crystal	symmetry	case	method	result	measured
chalcopyrite MgSiP₂	-	[110] axis strained uniaxially by -1.5%	GW (G0W0@r²SCAN)	calculated minimum direct band gap 2.264 eV	unstrained MgSiP2 (chalcopyrite, I-42d): band gap 2.03 eV
Pd₂TeSeO₆	Cm	[010] axis strained uniaxially by +2%	QSGW	calculated minimum direct band gap 3.488 eV	-
lanthanum yttrium oxide La₇YO₁₂	Pm	biaxially strained by -0.8% in the (001) plane	HSE	calculated minimum direct band gap 4.053 eV; E(ε) − E(0) 1.475 meV per atom; mean in-plane normal stress in the tension-positive convention -1.739 GPa	-
potassium bismuth tin oxide KBiSn₂O₆	R3	-	HSE	calculated minimum direct band gap 3.864 eV; Hill shear modulus 72.68 GPa; isotropic Young's modulus in the Voigt–Reuss–Hill (VRH) scheme 184.2 GPa; elastic stiffness c11 249.5 GPa; elastic stiffness c12 112.5 GPa; elastic stiffness c13 68.15 GPa	-
CdBH₅	C2/c	fixed ZnBH₅ cell	HSE	calculated minimum direct band gap 4.155 eV; orientationally averaged effective hole mass (harmonic average) 0.780 mₑ	-
C₆H₆S₆	P2₁/c	external pressure of 6 GPa	HISS	calculated minimum direct band gap 3.735 eV; orientationally averaged effective hole mass (harmonic average) 1.748 mₑ	-
lead titanium tin oxide PbTi₂SnO₆	Fm3̄m	external pressure of 4 GPa	WC	calculated minimum direct band gap 1.208 eV	-
thallium rubidium tin oxide TlRbSn₂O₃	R3̄m	fixed CsRbSn₂O₃ cell	DD-PBE0	calculated minimum direct band gap 2.468 eV; 50th-percentile optical transition energy 4.849 eV	-
K3RbCdP2	R3m	-	M06-SX	calculated minimum direct band gap 1.306 eV	-
LaAlOSe₂	P4/nmm	-	PBE0	calculated minimum direct band gap 2.966 eV	-
C₁₀H₁₆N₂O₈Pd	P1	external pressure of 1 GPa	rVV10	calculated minimum direct band gap 2.575 eV	-
rubidium zinc indium chloride RbZnInCl₆	P312	-	HSE	calculated minimum direct band gap 5.251 eV; orientationally averaged effective hole mass (harmonic average) 2.277 mₑ	-